Simulation summary

Task: estimate the harmonic transition-state theory on rev-vdW-DF2 result for the reaction Ru(CH3CH)Cp(CO)2* → RuCp(CO)2* + CH3CH* on Ru(10-11) (remark: this method missed its lab check on barriers; an adsorbate's ring lies on the surface, and has nearly left its metal; a lower path, on which other bonds change too, may exist).
Answer: log10(k1/s⁻¹), forward step, T = 200 °C 11.3, log10(k1/s⁻¹), forward step, T = 300 °C 11.7 and log10(k1/s⁻¹), forward step, T = 400 °C 11.9

Q: What does LAK on r2SCAN geometries give for an O atom (bonded to 2 Ga and 1 Zn; to 2 Ga and 2 Zn without the defect; 3.73 Å from the defect) at interstitial H (charge -1; as H on metal; nearest metals In at 1.8 Å, In at 2.1 Å, Zn at 3.0 Å, In at 3.1 Å and In at 3.4 Å) in amorphous 4:1:1 indium-gallium-zinc oxide (remark: such values missed their lab check; a learned potential made the glass; usually not the lowest form at this charge)?
A: The ¹⁷O NMR quadrupolar coupling parameter C_Q is -4.12 MHz.

Q: What does PBEsol on rescaled r2SCAN geometries give for N bound to the O vacancy in RuO2 (#136) (N coordination: 3 Ru, incl. E_f(V_O) vs. elemental O, N source: N2 gas) (remark: not checked against measurements; run without spin, though r2SCAN would give the crystal moments)?
A: The solution energy without ZPE correction is 2.23 eV and the E_sol incl. r2SCAN ZPE is 2.26 eV.

Task: estimate the ωB97X-D3(BJ) result for the product complex of the gas-phase reaction Al(CH3CH(CH3)O)(CH3)2 + Si(OH)3(Si(OH)3) → Al(CH3CH(CH3)O)(Si(OH)3)(CH3) + Si(OH)3(CH3) (singlet; second reactant: a molecular model of an oxygen vacancy, which is an Si-Si bond; surface modeled: silica).
Answer: entropy difference ΔS vs. free reactants (298 K, 1 bar) -233.6 J/(mol K), aluminum–oxygen interatomic distance for the additional bond joining the reactants 1.93 angstrom, Mayer bond index of the additional Al–O bond joining the two reactants 0.58 and net Hirshfeld charge on the first reactant moiety -0.10 e

Q: What does r²SCAN give for O vacancy with added H near the amorphous SiO2/amorphous InGaZnO4 interface (in the amorphous InGaZnO4, 2.2 Å away from interface 2) (remark: one site in one model; the passivant doesn't stay bonded at the defect; this method missed its lab check)?
A: The ωe of the O-H stretch, charge state +3 is 3707 cm^-1, the anharmonic O-H stretch wavenumber, charge state +3 is 3537 cm^-1, the harmonic ν(O-D) at q = +3 is 2698 cm^-1 and the anharmonic O–D stretching-mode wavenumber (q = +3) is 2608 cm^-1.

Q: What does rev-vdW-DF2//r2SCAN+rVV10 give for the reaction O-H* + Sn(OtBu)4 → O-Sn(OtBu)3* + tBuOH (first ligand exchange) on hydroxylated rutile SnO2(110), with 4.7 terminal OH and 4.7 bridging OH per nm² (1.29 nm² cell) (remark: r2SCAN+rVV10 missed its lab check on barriers; no saddle was found; sensitive to the slab's thickness; the path ends above the lowest product, and the step's own rise may be far lower)?
A: The overall barrier height, largest energy difference between any state and a later, higher one, counting desorption is 0.54 eV.

Task: estimate the r2SCAN+rVV10 result for the band of the C-C stretch of CH3 bonded to C (one mode per cell) at the reacting site after the step Hf-O-H* + ZnEt2 → Hf-O-ZnEt* + C2H6 (earlier: HfCl4 binds at O-H and loses Cl as HCl, then H2O replaces the grafted group's Cl with OH, releasing HCl (three times)) on α-cristobalite SiO2(101) with 4.9 single silanols per nm² (1.6 nm² cell) (remark: such values missed their lab check in r2SCAN+rVV10; the product may have lower forms).
Answer: harmonic frequency 1018 cm^-1 and harmonic wavenumber after deuteration (H → D) 885 cm^-1

Task: estimate the DD-PBE0 on HSE06 geometries result for a Ti–F defect pair (Ti_{Hf}–F_{i}) in monoclinic HfO2 (#14) (charge -2, spin 1/2, about C1 symmetry, nucleus: Hf with 7 O at 2.06 to 2.24 Å, 3.37 Å from the atom with the most spin).
Answer: ∫(ρ↑ − ρ↓) dV over the atom's Voronoi cell 0.003 electrons

Task: estimate the r2SCAN on HSE06 geometries result for a Fe–Li defect pair (Fe_{Ga}–Li_{i}) in beta-Ga2O3 (#12) (charge +1, spin 5/2, on the Ga site with 6 O at a mean 2.00 Å, about C1 symmetry, nucleus: O with 2 Ga at 1.84 Å and 1 Fe at 1.95 Å, 1.95 Å from the atom with the most spin).
Answer: nuclear quadrupole coupling constant of ¹⁷O 5.62 MHz and ∫(ρ↑ − ρ↓) dV over the atom's Voronoi cell 0.132 electrons

Task: estimate the r2SCAN+rVV10//rev-vdW-DF2 result for the reaction Rh(EtCp)(chd)* → Rh(cyclo[C(CHCH3)CHCHCHCH])(chd)* + H* on Rh(211) precovered with 7.9 O per nm² (1.78 nm² cell, chd: 1,3-cyclohexadiene) (remark: the same calculation in rev-vdW-DF2 missed its lab check on clean surfaces' barriers; the layer rearranges into a higher form than its reference, and a lower one may exist; an adsorbate's ring lies on the surface, and has nearly left its metal; the slab's lower magnetic state isn't used).
Answer: activation barrier relative to the adsorbed reactant 0.83 eV

Task: estimate the ωB97X-D3(BJ) result for the product complex (PC) for the ligand exchange Ir(CH3)F5(g) + Al(CH3)3(g) → Ir(CH3)2F4(g) + Al(CH3)2F(g) (multiplicity = 4).
Answer: Al-F internuclear distance for the bond formed in going from reactants to products 1.67 angstrom and Mayer bond order for the aluminum–fluorine bond established in the course of the reaction 1.07

Task: estimate the r2SCAN+rVV10 result for Al- and W-codoped o-HfO2 (Pca2₁), Al at 12.5% and W at 6.25% of the cation sublattice (cell and ions relaxed to zero stress, single Hf26Al4W2O64 SQS cell, single-domain state, 1 along the long axis, 3 along P measured from the fluorite phase) (remark: not checked against measurements).
Answer: elastic stiffness C11 235 GPa, elastic stiffness C22 355 GPa, elastic stiffness C33 374 GPa, elastic stiffness C23 115 GPa, elastic stiffness C13 55 GPa and elastic stiffness C12 86 GPa

Q: What does PBEsol on HSE06 geometries give for an In antisite on the P site in zinc-blende InP (#216) (charge +1, spin 3/2, about Td symmetry, nucleus: In with 4 In at 2.84 to 2.85 Å, part of the defect and with the most spin) (remark: the isotropic part lacks core polarization)?
A: The ¹¹⁵In isotropic hyperfine constant is -93.5 MHz and the ¹¹⁵In anisotropic HF coupling A_aniso (A∥ = A_iso + 2A_aniso) is 0.00 MHz.

Task: estimate the HSE06 ΔSCF on r2SCAN geometries result for an Al–Ti defect pair (Al_{Si}–Ti_{Si}) in β-Si3N4 (charge -1, atom: Al with 4 N at 1.82 to 1.83 Å, part of the defect) (remark: such values missed their lab check, which had only other elements).
Answer: Al 2p binding energy minus that of aluminum substituting for silicon in charge state -1 0.03 eV

Task: estimate the RPBE//r2SCAN+rVV10 result for the reaction O-TaCl4* + H2O → O-TaCl3(OH)* + HCl (co-reactant's ligand exchange; following O-H* + TaCl5 → O-TaCl4* + HCl; the grafted Ta is bonded to two O of the surface; one surface proton has also moved) on hydroxylated hexagonal-phase La2O3 (0001) (OH coverage = 10.0 nm⁻²) (cell cross-section 1.20 nm² parallel to the surface) (remark: r2SCAN+rVV10 missed its lab check on barriers; a lower path may exist; the saddle may be that of another motion).
Answer: energy barrier from a local minimum to a saddle point, largest along the path 0.61 eV, energy of the transition state above the separated reactants 0.42 eV, reverse barrier (from the adsorbed state) 0.76 eV and overall barrier height, largest energy difference between any state and a later, higher one, counting desorption 0.61 eV

Task: estimate the r2SCAN+rVV10 result for an F atom (bonded to 3 Ta of the surface; one of 2 alike) of reacted MoF6 (split into F4Mo (on Ta) and 2 × F (on Ta)) on bare Ta(110) (coverage 0.81 per nm²) (remark: other products may be lower).
Answer: closest F–Ta contact distance to the surface 2.13 angstrom, longest F–Ta bond length to the surface 2.37 angstrom and height relative to the topmost heavy atom of the surface before adsorption 1.4 angstrom